Computed values

formula & symmetry & case & method & result \\
\hline
silver boride (Ag$_{2}$B) & P6$_{3}$/mmc & - & LDA & density of electronic states g(E) within roughly 0.4 eV on either side of the Fermi level 0.325 states/eV per atom \\
Pt$_{2}$Pd$_{2}$Fe$_{3}$Co$_{3}$ intermetallic & Pmn2$_{1}$ & (2+2) SL & PBEsol & calculated energy gap 0.00 eV \\
copper tin bismuth antimonide (Cu$_{4}$Sn$_{2}$BiSb) & P-6m2 & (2+2) SL & r2SCAN & density of electronic states g(E) within roughly 0.4 eV on either side of the Fermi level 0.352 states/eV per atom \\
Ti$_{4}$GaCuZn$_{6}$ intermetallic & P2/c & (2+2) SL & PBEsol & formation energy per atom -0.24 eV atom⁻¹ \\
HgCuZn$_{6}$Mn$_{2}$Zr$_{2}$ & R3m & (2+2) SL & PBEsol & formation energy per atom -0.08 eV atom⁻¹ \\
CoIrPt2Cu2 & Cm & 2 + 2 superlattice & MACE-MPA-0 (machine-learned potential) & atomic volume 13.7 Å^3/atom \\
PtGe2 & Fm-3m & - & PET-OMAD-S (machine-learned potential) & formation energy per atom -0.36 eV atom⁻¹ \\
V2CoNiSi2 & P-3m1 & 2 + 2 superlattice & r2SCAN & atomic volume 11.7 Å^3/atom \\
zirconium cobalt germanide (ZrCoGe) & Pnma & - & SevenNet-0 (machine-learned potential) & atomic volume 15.7 Å^3/atom \\
reidite (ZrSiO$_{4}$) & I4$_{1}$/a & - & MGGAC & median of the energy distribution of optical transitions 10.26 eV \\
cesium rubidium zinc antimonide (CsRbZn$_{2}$Sb$_{2}$) & P-3m1 & - & HSE06 & calculated energy gap 1.18 eV \\
iridium platinum silicide (IrPtSi$_{2}$) & P2$_{1}$/c & (2+2) SL & PBEsol & calculated energy gap 0.00 eV \\